DFT results

Crystal	Space group	System	Functional	Workfunction [eV]
NiCuS4	C2/c	nanosheet, 2 layers	HISS	5.85
PtNi5	P-3m1	(10-10) surface, 4.4 Å film	HSE06	4.45
V3Mo2Rh (110)	P4/mmm	6.4 Å film	r²SCAN+SOC	4.71
Sr4Mg3Al (110)	P4/mmm	11.4 Å film	r²SCAN+rVV10	2.80